Calculated properties

amorphous InGaZnO_x (In/Ga/Zn molar ratio 5/1/6), mean spectrum of 56 random O atoms, pristine, broadened by 1 eV, energies aligned to the experimental peak of ZnO by LAK with a full core hole on r2SCAN geometries (remark: such values missed their lab check; a learned potential made the glass) => O K-edge onset energy (σ = 0.25 Mb) 531.60 eV, O K-edge XAS centroid (528–548 eV) 538.37 eV, energy of the absorption maximum in the single-peaked O K-edge spectrum 533.9 eV
monoclinic HfO2 [P21/c], Lu on Hf's site next to Ta on Hf's site, in its lowest form at each charge by HSEsol (remark: not checked against measurements) => V_rel (q = -1, EF = VBM) 4.9 Å³, relaxation volume for q = -1, EF at the CBM 3.0 Å³
sapphire (Al2O3), substitutional N on the O site complexed with substitutional F on the O site, charge +1, spin 1/2, about C1 symmetry, nucleus: Al with 4 O at 1.78 to 1.94 Å and 1 N at 1.88 Å, 1.88 Å from the atom with the most spin by PBEsol on HSE06 geometries (remark: the isotropic part lacks core polarization) => a_iso(²⁷Al) -26.3 MHz, ²⁷Al anisotropic hyperfine constant b (A∥ = a + 2b) 1.24 MHz
zinc-blende GaAs, vacancy on the Ga sublattice complexed with substitutional Se on the As site, charge 0, spin 1, about Cs symmetry, nucleus: Ga with 4 As at 2.44 to 2.47 Å, 2.44 Å from the atom with the most spin, mean of 2 alike by HSE06 (remark: the ground state is unsure; the isotropic part lacks core polarization) => isotropic hf interaction constant a of ⁶⁹Ga -26.2 MHz, axial hyperfine coupling constant b of ⁶⁹Ga (with A∥ = a + 2b) 2.05 MHz
OH-terminated amorphous SiO2 (4.1 OH nm⁻²), etch step (*O)3SiF + CF4(g) → (*O)2SiF2 + *OCF3 (CF4 breaking the Si-O back bond), reacting Si: initial d(Si-F) = 1.58 Å, d(Si-O) = 1.60, 1.61, 1.63 Å, 1.63 Å bond broken, 1.45 nm² supercell by r2SCAN+rVV10 (remark: one patch of a glass that a learned potential made; one site of one small amorphous model; the reference surface relaxed to a lower form; the surface is metastable, as it has a lower form) => highest occupied level of the slab relative to the vacuum level before reaction -8.30 eV, slab LUMO energy vs. vacuum before the reaction step -2.08 eV, μ⊥(TS) − μ⊥(initial surface) per cell, positive toward the vacuum -0.17 e Å
dissociation of adsorbed HCOOH into adsorbed HCO and OH on Ir(111) with 1.9 ethylcyclopentadienyl (EtCp) per nm² already adsorbed, supercell area of 1.61 nm² by optB88-vdW//rev-vdW-DF2 (remark: not checked against measurements) => reaction energy E_rxn, non-interacting separate adsorbates 0.05 eV
Hf0.5Zr0.5O2 in the tetragonal P42/nmc structure with Ba replacing 6.25% of the cations, charge-balanced by vacancies on 3.12% of the O sites, -2% biaxial strain relative to the polar phase's (111) plane, lowest-energy orientation for this phase, one Hf15Zr15Ba2O62 SQS cell by LDA (remark: the same calculation in r2SCAN+rVV10 missed its lab check; the tetragonal cell is distorted, and is tetragonal only on average) => relative energy with respect to the ferroelectric Pca2_1 film -32.4 meV per formula unit
amorphous ternary oxide containing gallium and zinc in a mole ratio of 2 to 1, O atom (bonded to 2 Ga and 1 Zn; 2.95 Å from the defect) at interstitial H (charge -1; as a hydroxyl; nearest metals Ga at 2.4 Å, Zn at 2.5 Å, Zn at 2.7 Å, Ga at 3.2 Å and Ga at 3.2 Å) by HSE06 on r2SCAN geometries (remark: such values missed their lab check; a learned potential made the glass; metals trap two of the electrons; the sign means little, as η is near 1) => ¹⁷O quadrupolar coupling constant C_Q -4.47 MHz
HCl* on PF3-precovered Ni-terminated δ-Ni2Si(100) (cell axes ordered b < a < c, 2.9 PF3 per nm²), supercell area of 1.05 nm² by RPBE//rev-vdW-DF2 (remark: the same calculation in rev-vdW-DF2 missed its lab check on clean surfaces; an adsorbed state may be short-lived) => adsorption energy difference from the bare surface (positive if weaker) 0.22 eV
wurtzite GaN [P6_3mc], substitutional Mn on the Ga site complexed with substitutional Mg on the Ga site, charge 0, spin 3/2, about Cs symmetry, nucleus: Mg with 4 N at 2.02 to 2.12 Å, part of the defect, 3.18 Å from the atom with the most spin by HSE06 => e²qQ/h for ²⁵Mg 7.10 MHz, asymmetry parameter η 0.45, local spin population from Voronoi analysis 0.003 electrons, integrated s spin density inside the atomic PAW sphere 0.001 electrons, p-orbital spin population in the atom's PAW sphere 0.001 electrons
PH3* on Rh(100) by r2SCAN+rVV10//rev-vdW-DF2 (remark: the same calculation in rev-vdW-DF2 missed its lab check) => adsorption energy ΔE_ads (exothermic negative) -2.01 eV
single interstitial Si atom in a-Ru72B28, largest interstitial voids as initial sites, relaxed, arithmetic mean over sites by RPBE on r2SCAN geometries (remark: not checked against measurements; a learned potential made the glass) => E_sol vs. bulk Si -0.59 eV, dissolution energy at the saddle point of the lowest-barrier hop, relative to bulk Si 0.53 eV
wurtzite AlN, substitutional Mg on the Al site complexed with substitutional Mg on the Al site, charge 0, spin 1, about Cs symmetry, nucleus: Mg with 4 N at 1.97 to 2.29 Å, part of the defect, 2.02 Å from the atom with the most spin by HSE06 => e²qQ/h for ²⁵Mg 23.0 MHz, asymmetry parameter η 0.44, local spin population from Voronoi analysis 0.029 electrons, integrated s spin density inside the atomic PAW sphere -0.005 electrons, p-orbital spin population in the atom's PAW sphere 0.007 electrons, integrated d spin density inside the atomic PAW sphere 0.006 electrons
Nb(110) slab, initially bare, with H surface coverage of 4.3 atoms per square nanometre, reaction H(g) → H(surface), 0.92 nm² supercell by RPBE//r2SCAN+rVV10 (remark: r2SCAN+rVV10 missed its lab check) => average reaction energy from zero to this coverage -3.12 eV
amorphous ternary oxide containing indium and gallium in a mole ratio of 1 to 1, O atom (bonded to 3 In and 1 Ga; 3.59 Å from the defect) at an O vacancy (charge 0; the missing O was bonded to 2 In and 2 Ga; nearest metals In at 2.0 Å, Ga at 2.0 Å, Ga at 2.4 Å, In at 2.9 Å and In at 3.4 Å) by r2SCAN (remark: not checked against measurements; a learned potential made the glass; with the core hole its sign may differ) => initial-state O 1s core-level shift (CLS) from the mean O binding energy in the defect-free film 0.28 eV, initial-state oxygen 1s core-electron binding energy minus that of the same atom without the defect 0.09 eV
H interstitial near the Si2N2O–Si(001) interface, depth of 0.8 Å in amorphous Si2N2O from interface 1, 1 Si neighbor(s) in charge state +1, 1 Si neighbor(s) in charge state -1 by r2SCAN (remark: one site in one model; includes a wider rearrangement of the stack; the same calculation in HSE06 missed its lab check) => effective correlation energy U_eff at charge state 0 0.26 eV
Mg at the Σ11 (332)[1-10] symmetric tilt grain boundary in fcc Cu, Cu-site substitution, solute areal density 3.34 nm⁻² by PBEsol + Landauer transport (remark: the same calculation in r2SCAN missed its lab check on pure metals' clean boundaries; may not be converged) => ΔRA relative to the clean boundary -0.005 fΩ m², resistance–area product (RA) 0.177 fΩ m², average electron reflection coefficient 16.5 %, Landauer G/A 0.9365 ×10¹⁵ S/m²
clean wurtzite ZnO(10-10), C atom (in C4H10AlO; bonded to H, O and 2 C) of the adsorbed product of the step AlMe2(OiPr) → AlMe(OiPr)* + Me*, adsorbed at a surface density of 0.75 × 10¹⁴ per cm² by r2SCAN ΔSCF on r2SCAN+rVV10 geometries (remark: not checked against measurements; the product may have lower forms) => C 1s binding energy shift relative to C bonded to H, O and 2 C in gas-phase AlMe2(OiPr) -0.28 eV, initial-state part of the C 1s shift (relative to C bonded to H, O and 2 C in gaseous AlMe2(OiPr)) 0.81 eV, final-state effect on the C 1s binding-energy shift with respect to C bonded to H, O and 2 C in gaseous dimethylaluminum isopropoxide -1.09 eV
rutile TiO2 with 1 Sc for Ti and 1 Sb for Ti in 16 formula units, lowest arrangement found, stress-free, space group Fmm2 by r2SCAN+rVV10 (remark: not checked against measurements; its symmetry isn't settled) => ECN of Sb 6, greatest distance of any Sb atom from its ideal site 0.00 Å, avg. bond distance for Sc 2.065 Å, shortest Sc bond length 2.063 Å, ECN of Sc 6, greatest distance of any Sc atom from its ideal site 0.00 Å
oxidative addition of CH3CH2I to Ir(hfac)(CO)2 in the gas phase, giving Ir(C2H5)(hfac)I(CO)2, hfac: hexafluoroacetylacetonate by PBE0-D3(BJ)//ωB97X-D3(BJ) (remark: the same calculation in ωB97M-V missed its lab check on transition metals' reaction enthalpies; the path may end in a higher isomer of the product) => ΔH of reaction at 298 K -63.6 kJ mol⁻¹
initially bare W(110), after adding 7.1 Cl per nm², one impact of a neutral 25 eV Ar atom, incident along the normal, on a line that passes 1.48 Å from Cl 1.9 Å above the top and 0.57 Å from W at the top, slab at 0 K by PBEsol on r2SCAN geometries (remark: not checked against measurements; one trajectory, not a mean) => energy of the relaxed post-impact slab and all outgoing species at rest, relative to the initial slab plus the isolated projectile 1.59 eV
Zr at the Σ13 (510)[001] symmetric tilt grain boundary in bcc Mo, substituting for Mo 2.2 Å from the boundary plane, one solute atom per 0.76 nm² by r2SCAN (remark: this method missed its lab check) => segregation energy ΔE_seg from a bulk Mo substitutional site (negative if bound) -0.27 eV
reaction Ru(cyclo[C(CH2)CHCHCHCH])(MeCp)* → Ru(MeCp)* + cyclo[C(CH2)CHCHCHCH]* on Ru(0001) by harmonic transition-state theory on rev-vdW-DF2 (remark: this method missed its lab check on barriers; an adsorbate's ring lies on the surface, and has nearly left its metal) => base-10 logarithm of the forward reaction rate constant in s⁻¹ at 200 °C 12.6, base-10 logarithm of the forward reaction rate constant in s⁻¹ at 300 °C 12.7, base-10 logarithm of the forward reaction rate constant in s⁻¹ at 400 °C 12.8
the reaction CH3C(CH)OH* → CH3C(CH)O* + H* on Al/Ru-terminated RuAl(110) by RPBE//rev-vdW-DF2 (remark: not checked against measurements) => reaction energy E_rxn, non-interacting separate adsorbates -0.80 eV